First-principles data

Compound & Space group & System & Functional & Shortest Mn–O separation, defect charge +3 [Å] & off-center displacement of Mn (charge state +3) [Å] & Shortest Mn–O separation, defect charge +2 [Å] & off-center displacement of Mn (charge state +2) [Å] & Shortest Mn–O separation, defect charge 0 [Å] & off-center displacement of Mn (charge state 0) [Å] \\
\hline
alpha-tellurium dioxide & P41212, #92 & Mn at the Te position (Mn(Te)) & HSE06 hybrid DFT & 1.52 & 0.55 & 1.53 & 0.45 & 1.70 & 0.34 \\